## F_O in a-InGaZnO<sub>4</sub>, oxygen site, original nearest neighbors: Ga 1.89 Å, Zn 2.02 Å, In 2.18 Å
hybrid DFT (HSE06) results
remark: a learned potential made the glass; not checked against measurements; one site in one model
(+/-) level's depth below the conduction band minimum: -1.30 eV

## amorphous SiO2 with 4.1 OH per nm², reaction O-H* + AlMe2(OiPr) → O-AlMe2* + iPrOH (AlMe2(OiPr) = isopropoxodimethylaluminium) at a full inhibitor layer of (dimethylamino)trimethylsilane (bound by SiMe3(NMe2) + H* → SiC3H9* + C2H7N; 2.8 per nm²), less one molecule per cell,, 1.45 nm² cell
r2SCAN+rVV10 results
remark: not checked against measurements; one patch of a glass that a learned potential made; the slab has a lower form
ΔE<sub>rxn</sub> (separated reactants → adsorbed products): -1.53 eV
E(separated products) − E(separated reactants): -0.88 eV

## diamond cubic Si in Fd-3m, interstitial Pt, in its lowest form at each charge
hybrid DFT (HSE06) results
relaxation volume in charge state 0: 13.7 Å^3
slope of the defect formation energy versus biaxial strain in the (001) plane (tensile positive) for charge state 0: -105 meV/%
lowest slope of formation energy vs. tensile strain among defect orientations, uniaxial stress along [110], charge 0: -53 meV/%
maximum ∂E<sub>form</sub>/∂ε over orientations, uniaxial tension along [110] with lateral relaxation, charge state 0: -45 meV/%

## Ru(0001) (clean surface), pivalic acid adsorbed, A = 1.01 nm², P = 10 Pa
transition-state theory on r2SCAN+rVV10 results
common logarithm of the fraction of sites occupied by the intact molecule at equilibrium at 250 °C, disregarding reactions: -1.4